A silicon interstitial in AlN (charge state +4) was studied in HSE06 (remark: rough, as an atom is too loosely held to be harmonic), where its stretching force constant between Si and N (the nearest N) equals 23.6 eV/Å², its stretching force constant between Si and N (the 2nd to 3rd nearest N) equals 11.1 eV/Å², its stretching force constant between Si and N (the 4th nearest N) equals 5.0 eV/Å² and its stretching force constant between Si and Al (the nearest Al) equals 11.6 eV/Å².